Calculated properties

crystal; system; functional; remark; shortest O–Ta bond [angstrom]; length of the longest oxygen–tantalum bond [angstrom]
amorphous Ta2O5 bearing 4.7 OH groups per square nanometer; "surface O atom (bonded to 2 Ta; 1.9 Å below the adsorbate-free surface's top heavy atom) beside the adsorbed product of the step O-H* + O-Ta(NMe2)4* → (O)2Ta(NMe2)3* + HNMe2 (earlier: Ta(NMe2)5 binds at O-H and loses NMe2 as HNMe2), adsorbed at an areal density of 0.79/nm²"; r2SCAN+rVV10; "one small patch, and a learned potential made the glass; the surface is metastable, as it has a lower form; the product may have lower forms"; 1.93; 1.94